[HISS + one-dimensional multiphonon theory with HSE06 coupling] beta-Si3N4 (P63/m, hexagonal), Ag_Si center, net magnetization 2 μB (q = -1), 1 μB (q = -2) (remark: from an extrapolated curve; other routes probably dominate; such values missed their lab check badly, and real capture can be far faster): direct MPE hole capture cross section at 300 K (initial charge -2) = 7.8e-19 cm²
[HSE06 + one-dimensional multiphonon theory] monoclinic HfO2 (P21/c), In on Hf's site next to a vacancy of O, on the O site with 3 Hf neighbours at a mean 2.08 Å, net spin 0 μB at charge -1 and 1 μB at charge -2 (remark: such values missed their lab check badly, and real capture can be far faster): direct multiphonon electron capture cross-section at 300 K, charge state -1 = 2e-18 cm², direct multiphonon electron capture cross-section at 150 K, charge state -1 = 1.3e-19 cm², direct multiphonon electron capture cross-section at 450 K, charge state -1 = 7.9e-18 cm², C_n (300 K, direct multiphonon capture, defect charge q = -1 before capture) = 1.9e-11 cm³/s, thermal activation energy of σ_n near 300 K, electron capture at q = -1 = 0.10 eV
[r2SCAN + one-dimensional multiphonon theory with HSE06 coupling] wurtzite GaN (P63mc, hexagonal), Pt_Ga center, net magnetization 2 μB (q = +1), 3 μB (q = 0) (remark: other routes probably dominate; such values missed their lab check badly, and real capture can be far faster): direct multiphonon electron capture cross-section at 300 K, charge state +1 = 4.2e-20 cm²